- HfTi₂Ga₃ (space group P-3m1): DFT (r2SCAN) enthalpy of formation -0.3 eV atom⁻¹
- Mg₂ScAl₃O₈ (space group Cm): optPBE-vdW enthalpy of formation -3.2 eV atom⁻¹
- SrThCl6 (space group R-3): hybrid DFT (HSE06) enthalpy of formation -2.5 eV atom⁻¹
- Sr₂GaO₄ (space group I4/mmm): LAK enthalpy of formation -2.5 eV atom⁻¹
- half-Heusler VCoGe: DFT (LDA) enthalpy of formation -0.5 eV atom⁻¹
- ordered InAs₀.₈Sb₀.₂ (space group R3m): DFT (LDA) (remark: doubtful: it includes the strain energy of another functional's geometry) enthalpy of formation -0.2 eV atom⁻¹
- TaRuIrCo (space group Pmmm): SOGGA enthalpy of formation -0.4 eV atom⁻¹
- ScAu₂Zn (space group Fm-3m): TM enthalpy of formation -0.5 eV atom⁻¹
- ZrCrN (space group P4/nmm): SCAN enthalpy of formation -1.2 eV atom⁻¹
- Pt₂Fe₅Pd (space group I4/mmm): DFT-PBEsol enthalpy of formation -0.1 eV atom⁻¹
- ordered Mg₀.₂₅Hg₀.₇₅Se₀.₂₅Te₀.₇₅ (space group Amm2): PET-OMat-S (machine-learned potential) enthalpy of formation -0.3 eV atom⁻¹
- ordered Mg₀.₂₅Hg₀.₇₅S (space group P3m1): DFT (LDA) enthalpy of formation -0.6 eV atom⁻¹
- MnAlSi (space group I4mm): PET-OMat-S (machine-learned potential) enthalpy of formation -0.4 eV atom⁻¹
- ordered ZrAgGa₀.₅Al₀.₅ (space group P-6m2): hybrid DFT (HSE06) (remark: doubtful: it includes the strain energy of another functional's geometry) enthalpy of formation -0.3 eV atom⁻¹
- ZrPt2S2Te4 (space group P3m1): r²SCAN+rVV10+SOC enthalpy of formation -0.6 eV atom⁻¹
- AgAl2O3Br (space group Cm): DFT (r2SCAN) enthalpy of formation -2.2 eV atom⁻¹
- vacancy-ordered double perovskite Rb₂TiCl₆ (space group Fm-3m): DFT-PBEsol enthalpy of formation -1.9 eV atom⁻¹; vs lab value: formation enthalpy = -1767 kJ/mol
- TaNbGe3As (space group Cm): RPA@r²SCAN enthalpy of formation -0.1 eV atom⁻¹
- LaOs₂Al₂B (space group P4/mmm): TM enthalpy of formation -0.5 eV atom⁻¹
- Zr₃S₂Se₄ (space group P-3m1): rVV10 enthalpy of formation -1.4 eV atom⁻¹
- MgLi2SiSe4 (space group Pmn21): hybrid DFT (HSE06) enthalpy of formation -1.1 eV atom⁻¹
- ordered BeTe₀.₂₅Se₀.₇₅ (space group Amm2): r²SCAN+D3(BJ) enthalpy of formation -0.7 eV atom⁻¹
- PbGe4C (space group P3m1): PET-MAD-S 1.6 (machine-learned potential) enthalpy of formation 0.5 eV atom⁻¹
- Ta₂ZrSi₃C₆ (space group P3m1): DFT-PBEsol enthalpy of formation 0.0 eV atom⁻¹